a wurtzite-phase Al0.67Sc0.33N(0001) layer between two rhodium (111) contacts held at the same potential (8 cation planes thick, ordered alloy with zigzag chains of the rarer cation, fcc Rh strained to fit the film, abrupt single-domain model, at the interface that the polarization points away from) was studied in r2SCAN+rVV10 (remark: not checked against measurements), where its areal density of Sc(film)–Rh(electrode) contacts equals 15.7 per nm², its closest Sc(film)···Rh(electrode) contact equals 2.67 Å and its average Sc(film)–Rh(electrode) contact distance equals 3.18 Å.
Within RPBE//r2SCAN+rVV10, the reaction SiH4(g) → SiH3* + H* (dissociative adsorption) at two neighbouring atoms of a step's edge (bare C and bare C) on otherwise hydrogen-terminated 4H-SiC(0001) surface with steps one bilayer high (2.62 nm² cell) (remark: r2SCAN+rVV10 missed its lab check on barriers; a spin crossing wasn't calculated; its electronic state is in doubt) is found to have an activation energy with respect to the adsorbed reactant of 0.35 eV, an energy of the transition state above the separated reactants of 0.47 eV, a reverse activation barrier Ea(rev) of 3.55 eV and an overall kinetic barrier (largest cumulative energy climb between any state and a later one) of 0.47 eV.
A Ga atom (bonded to 4 O and 1 H; to 4 O without the defect; 1.96 Å from the defect) at an O vacancy holding one H (charge -1; as H on metal; the missing O was bonded to 2 Ga and 1 Zn; nearest metals Zn at 1.9 Å, Ga at 2.0 Å, Ga at 2.7 Å, Ga at 3.2 Å and In at 3.4 Å) in non-crystalline In–Ga–Zn oxide with [In]:[Ga]:[Zn] = 1:3:2 was studied in r²SCAN (remark: such values missed their lab check; a learned potential made the glass; metals trap two of the electrons, and in HSE06 such forms are almost never as stable as charge +1), where its ⁷¹Ga quadrupolar coupling constant C_Q equals -18.5 MHz and its electric field gradient asymmetry parameter equals 0.63.
Within optB86b-vdW, an antiparallel bilayer of MoSi2N4 in AbBcBbA CbBaBbC stacking (sites lettered from the bottom, anions in capitals) (remark: not checked against measurements) is found to have a calculated band gap of 1.72 eV.
Within ωB97M-V//ωB97X-D3(BJ), the product complex of the gas-phase reaction MoCl5 + SiH(NH2)3 → MoHCl4 + SiCl(NH2)3 (doublet; second reactant: a molecular model of a hydride on nitride; surface modeled: silicon nitride) (remark: not checked against measurements) is found to have a H_rel (298 K, separated reactants as zero) of -158.3 kJ mol⁻¹.
Within HSE06 on r2SCAN geometries, a Ga atom (with a share of the trapped electrons; neighbours O at 1.92, 1.94 and 1.94 Å; nearest metal Zn at 2.48 Å; 3.1 Å from the defect) at interstitial H (charge -1; as a hydroxyl; nearest metals Ga at 2.4 Å, Ga at 2.5 Å, Zn at 2.8 Å, Ga at 2.9 Å and Ga at 3.1 Å) in InGaZnO4 (amorphous) (remark: such values missed their lab check; a learned potential made the glass; metals trap two of the electrons, and in HSE06 such forms are almost never as stable as charge +1) is found to have a ⁷¹Ga quadrupolar coupling constant C_Q of -28.0 MHz and an electric field gradient asymmetry parameter of 0.07.
Within GGA-PBEsol, Ruddlesden-Popper Sr4Ti3O10 ((001) film clamped to the lattice of SrVO3, space group Cmce) (remark: not checked against measurements) is found to have a calculated band gap of 2.08 eV.
Within HSE06 band edges on the r2SCAN+rVV10 line-up, a short-circuited Ru(0001)/Hf0.5Zr0.5O2(111)/Ru(0001) capacitor with a polar Pca2_1 film (6 cation planes thick, ordered alloy, hcp Ru strained to fit the film, abrupt single-domain model, polarization counted from cubic fluorite, with 1 O removed for each outermost cation at its top interface, polarized toward the top interface) (remark: this method missed its lab check) is found to have a φBn at the interface where P points from the electrode into the film of 2.14 eV, an electron Schottky barrier height with polarization pointing toward the interface of 1.85 eV, a hole barrier Φh at the interface with negative bound polarization charge of 3.59 eV and a Schottky barrier for holes ΦBp (P toward the contact) of 3.88 eV.
adsorbed Si2H6 + adsorbed Cl → adsorbed SiH3SiH2 + adsorbed HCl on Si-terminated tetragonal WSi2(112) was studied in r2SCAN+rVV10//rev-vdW-DF2 (remark: the same calculation in rev-vdW-DF2 missed its lab check; a lower path, on which other bonds change too, may exist), where its barrier height from the separately adsorbed reactants equals 1.47 eV.
Within optB88-vdW//r2SCAN+rVV10, MoO2Cl2 adsorbed on a full inhibitor layer of 1,3-dimethylimidazol-2-ylidene (bound by IMe → C5H7N2* + ½ H2; 3.4 per nm²), less one molecule per cell, on clean TiN(100) surface (1.78 nm² cell) (remark: not checked against measurements; its electronic state is in doubt) is found to have a ΔE_ads for the molecularly adsorbed state (negative = stable) of -4.36 eV.
Within rev-vdW-DF2//r2SCAN+rVV10, the reaction O-GaMe2* + H2O → O-GaMe(OH)* + CH4 (co-reactant's ligand exchange; following O-H* + GaMe3 → O-GaMe2* + CH4; the grafted Ga is bonded to one O and one OH of the surface) on hydroxylated rutile SnO2(110), with 4.7 terminal OH and 4.7 bridging OH per nm² (1.29 nm² cell) (remark: not checked against measurements; sensitive to the slab's thickness) is found to have an E_ads before reaction (negative = bound) of -0.75 eV, an E_rxn (separated products vs. separated reactants) of -1.29 eV, a product-complex energy relative to the separated reactants (products adsorbed, not yet desorbed) of -1.45 eV and an energy cost of desorbing the gaseous product from the surface of 0.16 eV.
Within RPBE//rev-vdW-DF2, the reaction MoH2Cp2* + O* → MoH2(Cp)* + cyclo[CH(O)CHCHCHCH]* on Mo(110) precovered with 6.8 O per nm² (1.75 nm² cell) (remark: the saddle has no imaginary mode on a rigid slab; the barrier may be too low, as DFT didn't follow the whole path; DFT didn't follow the whole path) is found to have a barrier height from the separately adsorbed reactants of 1.40 eV.